First-principles data

crystal; space group; functional; states at the Fermi level [per eV per atom]
Yb4Os6O19; I23; r2SCAN; 0.83
Pu3Si2; P2_1/c; r2SCAN; 1.07
TlAg2SnCl8; P-1; r²SCAN+rVV10; 0.20
La2AgSb4; P-4m2; r²SCAN+rVV10; 0.45
Y2RhIr3Si4; P-4m2; r2SCAN; 0.37
Hf2ZrNiPd3As4; Pm; r2SCAN; 0.12
MgGa3Sn; Pmmn; r2SCAN; 0.39
Y3Rh2AgIn3; P-62m; r2SCAN; 0.64